Calculated properties

With MACE-MPA-0 (machine-learned potential), we obtain for Al4PAs3 (Fmm2) a volume of 23 Å³/atom.
With PET-OMat-S (machine-learned potential), we obtain for the Fe-Ga-Bi compound Fe₃GaBi (R-3m, rhombohedral) (remark: without LO-TO splitting) a highest phonon wavenumber at q = 0 (without LO–TO splitting) of 237 cm⁻¹.
Calculations on InGa₂AlO₆ (indium gallium aluminum oxide) (R3, rhombohedral) (biaxially strained by +1% in the (0001) plane) with MACE-MPA-0 (machine-learned potential) yield an energy difference ΔE with respect to the unstrained lattice of 2.687 meV atom⁻¹ and a mean in-plane stress σ∥ (positive = tensile) of 4.063 GPa.
With DFT-r2SCAN, we obtain for Ti₂ScAlO₆ (titanium scandium aluminum oxide) (P4/mmm, tetragonal) a DOS within ~0.2 eV of EF of 0.461 states/eV per atom, an electron spin polarization in an energy window around EF of 100 % and a maximum local spin moment of 1.041 Bohr magnetons.
With PET-OMAD-S (machine-learned potential), we obtain for the Ni-Sn-Bi compound Ni₃Sn₂Bi₂ (C2/m, monoclinic) (biaxially strained by +1.5% in the (001) plane) a volume of 19 Å³/atom.
With rigid-ion Morse (force field), we obtain for cubic BaTiO₃ (Pm-3m, cubic) (uniaxial strain ∥ [110]: -0.5%) a lowest zone-center optical phonon frequency (negative if imaginary) of 191.1 cm⁻¹.
Calculations on Na₂TaNbO₆ (sodium tantalum niobium oxide) (Fm-3m, cubic) (uniaxial strain ∥ [110]: -1%) with DFT-r2SCAN (remark: doubtful) yield a hole conductivity effective mass (directional harmonic mean) of 1.582 m_0.
With GW (G0W0@PBE), we obtain for Al₂PAs (R3m, rhombohedral) a calculated Eg of 2.1 eV.